Mo(110) + (2×1)-O(3-fold hollow) at θ = 1/2, MoO2Cl2 adsorbed on a full inhibitor layer of butanethiol (bound by BuSH → C4H9S* + ½ H2; 5.0 per nm²), 1.82 nm² cell, gas at 10 Pa by transition-state theory on rev-vdW-DF2//r2SCAN+rVV10 (remark: not checked against measurements; with estimated vibrations) => log₁₀ of the equilibrium fractional surface coverage of the undissociated molecule at 400 °C, reactions excluded -9.0
pristine Ru(0001), H2 adsorbed on a full inhibitor layer of N,N-dimethylaniline (bound by PhNMe2 → C8H10N* + ½ H2; 1.9 per nm²), 1.57 nm² cell, gas at 10 Pa by transition-state theory on r2SCAN+rVV10 (remark: this method missed its lab check on layers' densities and losses) => log₁₀ of the equilibrium fractional surface coverage of the undissociated molecule at 250 °C, reactions excluded -8.4